Formula; Space group; System; Method; Remark; Result; expt.
thallous oxide (Tl2O); R-3m; (10-17) face; r2SCAN+rVV10; -; surface energy 0.3 J/m²; -
calcium silicon nitride (CaSiN2); I-42d; -; r2SCAN+U ΔSCF, scaled to measurement; -; "energy of Eu²⁺'s lowest 4f-5d absorption 2.21 eV; energy of Eu²⁺'s 5d-4f emission 2.03 eV"; -
calcium fluoroberyllate (CaBeF4); I41/amd; -; r2SCAN+rVV10; -; "density 2.92 g/cm³; energy above competing phases -32 meV/atom; cohesive energy 5.55 eV/atom"; -
Ge7Sn on Ge under a strain of −0.5%; -; -; PBEsol; -; size of the barrier's strain 2.36 %; -
PrTe2Se; Cmcm; -; optB86b-vdW; 4f moments left out; net magnetic moment 0.0 μB per atom; -
cubic Laves phase PrMg2; -; -; PBE; -; "density 3.80 g/cm³; energy above competing phases 15 meV/atom; states at Fermi level 1.05 per eV per atom"; -
perovskite KMgF3; Pm-3m; -; r2SCAN; -; formation energy -3.6 eV per atom; -
contact with 1 atomic layers of MgS sandwiched between Ca and InP(110); -; -; PBEsol; -; "log10 of the density of mid-gap states 14.01 per eV and cm²; work of separation 1.20 J/m²"; -
20-micron zincblende AlGa3N4 film with a doping level of 2 x 10^15 cm^-3; -; -; PBE bands corrected to HSE06 with PBE electron-phonon scattering, in energy-diffusion and device equations; -; "breakdown voltage 3260 V; peak field at breakdown 2.03 MV/cm"; -
Pt(111) with a lattice strain of +2% (400 °C, 100 Pa); -; -; RPBE; -; "lowest exchange energy with the second layer 0.00 eV; barrier of OH + H 0.30 eV"; -
Ba2AlSbO6; Fm-3m; -; r2SCAN; -; volume 13 Å³ per atom; -
cubic nickel diarsenide; -; -; r2SCAN; -; "density 7.29 g/cm³; energy above competing phases 18 meV/atom; cohesive energy 3.73 eV/atom; states at Fermi level 0.22 per eV per atom"; density = 7.24 g/cm³ (pyrite, 298 K)
BaGd2NiO5 (barium gadolinium nickel oxide); Immm; neutral O vacancy (V_O), under oxygen-rich conditions; r2SCAN+U; -; formation energy 5.0 eV; -
HKMG stack (TiN gate, 1.8 nm HfO2 HK, 0.4 nm SiO2 IL, contact plane containing 4 Ru, O plane containing 3 N); -; -; VASP (PBE); -; "threshold voltage 0.349 V; log10 of the gate leakage -2.29 A/cm²; channel charge 7.08 10¹²/cm²; effective work function 4.54 eV"; -
pekovite (SrSi2B2O8); -; -; r2SCAN; -; "density 3.37 g/cm³; energy above competing phases -14 meV/atom; cohesive energy 6.56 eV/atom"; -
Tl2SnCl4F2; C2/m; -; r2SCAN+rVV10; -; "hole mass in the heaviest direction 1.23 mₑ; holes' distance to the next band at their edge 0.14 eV; electrons' least distance to the next band, among the states near their edge 2.68 eV; holes' least distance to the next band, among the states near their edge 0.10 eV"; -